Calculated properties

With DFT (r2SCAN), we obtain for Ti8Co6PdPt in P2/m a formation energy of -0.48 eV/atom. Calculations on tetragonal AuRhNb in #107 with DFT (r2SCAN) yield a formation energy of -0.36 eV/atom. Calculations on GeBi4S7 in Cm with r2SCAN+rVV10 yield a formation energy of -0.43 eV/atom. With optB86b-vdW, we obtain for hexagonal ZnLuGe in #194 a formation energy of -0.54 eV/atom.